Compound & Space group & Case & Method & Result \\
\hline
tetragonal Sc$_4$Ag$_3$Ga & P4/mmm, tetragonal & gap: HSE06, wavelength: 248, period: 100, width: 30, height: 150 & Meep, on PBEsol & wire-grid extinction ratio at 248 nm 32.1 dB; wire-grid transmittance at 248 nm 44 % \\
rhombohedral In$_3$Se$_2$ & R$\bar{3}$m, rhombohedral & - & rev-vdW-DF2 & volume 27.2 Å³ per atom \\
ThGeO4 & I41/amd & - & DFT (r2SCAN) & lattice thermal conductivity along a at 300 K by the Boltzmann equation in r2SCAN 10.68 W/(m K); lattice thermal conductivity along b at 300 K by the Boltzmann equation in r2SCAN 10.68 W/(m K); lattice thermal conductivity along c at 300 K by the Boltzmann equation in r2SCAN 12.19 W/(m K); free path beyond which half of the heat is carried at 300 K by the Boltzmann equation in r2SCAN 56.6 nm; mean lattice thermal conductivity with one isotope of each element at 300 K by the Boltzmann equation in r2SCAN 11.22 W/(m K); share of the heat-carrying phonons' scattering that is by four-phonon collisions at 300 K by the Boltzmann equation in r2SCAN 4.0 % \\
monoclinic YTa$_3$O$_9$ & P2$_1$/m, monoclinic & - & DFT (r2SCAN) & shear modulus 114 GPa; Young's modulus 290 GPa \\